First-principles data

B2EuO6Ti in R-3
functional: HSE06
calculated Eg: 0.9 eV

AmO3Pu in Pnma
functional: HSE06
remark: HSE06 closes the semilocal gap, though in our runs on magnetic salts it nearly always widened so narrow a gap, so its electrons may have settled in another state
calculated Eg: 0.0 eV

GaNbNi6 in P4/mmm
functional: r2SCAN
calculated Eg: 0.0 eV

YU3P4 in Cmmm
functional: r2SCAN
calculated Eg: 0.0 eV

Co5Ir3La16 in Cm
functional: r2SCAN
calculated Eg: 0.0 eV

BaCr4La4O15Ti in Cmmm
functional: r²SCAN+U
calculated Eg: 2.1 eV

SrHfO3 (strontium hafnium oxide) in R-3c
functional: HSE06
calculated Eg: 5.8 eV
measured: SrHfO3 (cubic perovskite, Pm-3m): band gap 6.1 eV

Ba2CmSbO6 in R-3
functional: HSE06
calculated Eg: 4.4 eV

H7ReSr3 in P63/mmc
functional: HSE06
calculated Eg: 1.7 eV

CsSe8Tl2U3 in Cm
functional: r²SCAN+rVV10
calculated Eg: 0.0 eV

Zr5ZnSb9 in P4/n
functional: r2SCAN
calculated Eg: 0.0 eV

La2TeF4 in R-3m
functional: HSE06
calculated Eg: 3.2 eV

Mn2Se3V in P21/m
functional: HSE06
calculated Eg: 0.6 eV

MgSb2 in Immm
functional: HSE06
calculated Eg: 0.0 eV

CCo2Sc2Si2 in C2/m
functional: r2SCAN
calculated Eg: 0.0 eV

Br3La3Ru in I4132
functional: HSE06
calculated Eg: 0.0 eV